Simulation summary

Crystal	Space group	Case	Method	Result
Nb2In5	-	(100) film, about 10 Å thick, with Ga for the outermost In	mBEEF	average DOS within approximately ±0.2 eV of the Fermi level 0.711 states/eV per atom
FeZn₂(001) slab	I4₁/amd	t_film = 21.8 Å	r²SCAN	average DOS within approximately ±0.2 eV of the Fermi level 0.422 states/eV per atom; electron spin polarization in an energy window around E_F -28.15 %; highest spin moment of any atom 2.938 μB
MnNi3Ga	C2/c	(001) surface, 8.2 Å film	r²SCAN	average DOS within approximately ±0.2 eV of the Fermi level 0.644 states/eV per atom; electron spin polarization in an energy window around E_F -33.03 %; highest spin moment of any atom 4.031 μB
RhNiCuGa(110) slab	F4̄3m	t_film = 4.1 Å	HSE06	average DOS within approximately ±0.2 eV of the Fermi level 0.275 states/eV per atom
ScMo₅(100) slab	Cmmm	t_film = 11.1 Å	optPBE-vdW	average DOS within approximately ±0.2 eV of the Fermi level 0.855 states/eV per atom
Sr₂N₂Cl(010) slab	C2/c	t_film = 6.1 Å	r²SCAN+SOC	average DOS within approximately ±0.2 eV of the Fermi level 0.351 states/eV per atom
Y₂Cu₂O₅(100) slab	C2/m	t_film = 22.9 Å	r²SCAN	average DOS within approximately ±0.2 eV of the Fermi level 0.288 states/eV per atom
TaCu₅(101) slab	P4/mmm	t_film = 7.8 Å	HSE06	average DOS within approximately ±0.2 eV of the Fermi level 0.339 states/eV per atom